Calculated properties

At the EAM (force field) level, the (110) facet of L10 NiFe (film thickness 3.6 Å) shows a surface formation energy of 1.91 J/m^2.